DFT results

Gd₇Cu₁₆WO₃₂ (gadolinium copper tungsten oxide) in C2, No. 5
functional: r2SCAN+U
mass per unit volume: 7.61 g/cm^3
energy above the convex hull of competing phases: 45 meV atom⁻¹

Sr₃Cd₃Si₄O₁₄ in P1, No. 1
functional: r²SCAN
mass per unit volume: 4.44 g/cm^3
E_coh: 5.52 eV atom⁻¹

LiBaAl3N4 in I41/a
functional: r²SCAN
mass per unit volume: 4.30 g/cm^3
energy above the convex hull of competing phases: 32 meV atom⁻¹
E_coh: 5.02 eV atom⁻¹

NbRuB2 in Pnma
functional: r²SCAN
net magnetization: 0.00 μ_B/atom

CsRb₂VSe₃S in Pnma, No. 62
functional: r2SCAN+rVV10
Young's modulus E: 26 GPa

Cs₆Ag₃Ta₂SbTe₁₂ in Fddd, No. 70
functional: r2SCANh
E_f: -0.79 eV atom⁻¹

beta-PbO in Pbcm, (001) surface, atoms: as cut, against: water
functional: r2SCAN+rVV10
IE (semilocal DFT): 5.34 eV
χ (semilocal DFT): 2.96 eV

AgAuO₂ (silver gold oxide) in P2₁/c, No. 14
functional: r²SCAN
E_f: -0.22 eV atom⁻¹

Hf₂Ge₂PS in P4/nmm, No. 129
functional: r²SCAN
E_f: -0.99 eV atom⁻¹

YCuO₃ (yttrium copper oxide) in C2/m, No. 12, NM calculation
functional: r²SCAN
calculated Eg: 1.20 eV

Hg₂TaF₆ (mercury tantalum fluoride) in P-31m, No. 162
functional: r2SCAN+rVV10
mass per unit volume: 7.96 g/cm^3
energy above the convex hull of competing phases: 22 meV atom⁻¹
E_coh: 4.34 eV atom⁻¹
density of states at the Fermi energy: 0.06 per eV per atom

HgV₂O₆ (mercury vanadium oxide) in Ccce, No. 68
functional: HSE
calculated Eg: 2.43 eV

LaBe₁₂Si (lanthanum beryllium silicide) in C2/m, No. 12
functional: r²SCAN
bulk elastic modulus: 110 GPa

Nd₁₂Pt₇In intermetallic in I4/mcm, No. 140
functional: r²SCAN
G: 22 GPa
Young's modulus E: 61 GPa

kesterite Ag₂CdSnSe₄
functional: HSE
calculated minimum direct energy gap: 0.88 eV

GeO2 in Ia-3d
functional: r²SCAN
mass per unit volume: 3.68 g/cm^3
energy above the convex hull of competing phases: 208 meV atom⁻¹
E_coh: 4.80 eV atom⁻¹
experimental value: GeO2 (rutile, P42/mnm): cohesive energy 340.9 kcal/mol; GeO2 (α): density 6.239 g/cm³